Calculations on ZrTiHfSe4Te2 [#8] with PBE+D3(BJ) yield an E_form of -1.09 eV atom⁻¹. Calculations on Sr3LiSbO6 [#167] with PBEsol+D3 (remark: doubtful: it includes the strain energy of another functional's geometry) yield an E_form of -2.62 eV atom⁻¹. With DFT-PBE, we obtain for a sheet of Pt4Se3S3Te2 (remark: doubtful: it includes the strain energy of another functional's geometry) an E_form of -0.30 eV atom⁻¹. With PBE+D4, we obtain for Ga8Te4Se3S [#156] an E_form of -0.40 eV atom⁻¹. With DFT-r2SCAN, we obtain for cesium dihydrogen phosphate [#11] an E_form of -1.96 eV atom⁻¹. When CsH2PO4 (P21/m) is measured, the formation enthalpy is -374 kcal/mol (298 K). With rev-vdW-DF2, we obtain for a sheet of Bi2MnS2Te2 [#160] (layer count 1) an E_form of -0.24 eV atom⁻¹. With DFT-PBE, we obtain for SnAlY2Si2 [#12] (remark: doubtful: it includes the strain energy of another functional's geometry) an E_form of -0.53 eV atom⁻¹. Calculations on a sheet of 2H-WSSe [P63mc] (1 layer) with PBE+D3(BJ) yield an E_form of -0.65 eV atom⁻¹. Calculations on Na9SbP2 [Immm] with DFT-PBE (remark: doubtful: it includes the strain energy of another functional's geometry) yield an E_form of -0.32 eV atom⁻¹. With DFT-PBEsol, we obtain for Hf4CN [#65] (remark: doubtful: it includes the strain energy of another functional's geometry) an E_form of -1.11 eV atom⁻¹. Calculations on K4Br3Cl [Im-3m] with r²SCAN+D4 yield an E_form of -2.09 eV atom⁻¹. With SevenNet-l3i5 (machine-learned potential), we obtain for AlTaTiC [#164] an E_form of -0.68 eV atom⁻¹. With PET-MAD-S 1.6 (machine-learned potential), we obtain for PtSTe [#156] (remark: doubtful: it includes the strain energy of another functional's geometry) an E_form of -0.37 eV atom⁻¹. With DFT-PBEsol, we obtain for MoIrO5 [#38] an E_form of -1.36 eV atom⁻¹. Calculations on CuPt-ordered InGaP2 [R3m] with DFT-PBE yield an E_form of -0.29 eV atom⁻¹. With optB86b-vdW, we obtain for Ta2O5 [Pmmn] (remark: doubtful: it includes the strain energy of another functional's geometry) an E_form of -3.01 eV atom⁻¹. In experiments on Ta2O5 (phase not stated), the formation enthalpy is -2100 kJ/mol (298 K). Calculations on CdZn3S3Se [Cm] with DFT-PBEsol yield an E_form of -0.73 eV atom⁻¹. Calculations on PtCoSi2 [#26] with DFT-PBEsol (remark: doubtful: it includes the strain energy of another functional's geometry) yield an E_form of -0.72 eV atom⁻¹. Calculations on KLiNb2O6 [C2] with SevenNet-l3i5 (machine-learned potential) yield an E_form of -2.42 eV atom⁻¹. With DFT-PBEsol, we obtain for zircon-type BNbO4 (remark: doubtful: it includes the strain energy of another functional's geometry) an E_form of -2.76 eV atom⁻¹. Calculations on LiAsSe2 [#12] with DFT (LDA) (remark: doubtful: it includes the strain energy of another functional's geometry) yield an E_form of -0.56 eV atom⁻¹. With DFT-PBE, we obtain for ordered Ta2.5Nb0.5Sb [#115] an E_form of -0.12 eV atom⁻¹. Calculations on Ta2PdN3Br3 [#8] with PBE+D3(BJ) yield an E_form of -0.52 eV atom⁻¹. Calculations on a sheet of GaInSeTe [#160] (layer count 1) with r²SCAN+D3(BJ) yield an E_form of -0.48 eV atom⁻¹.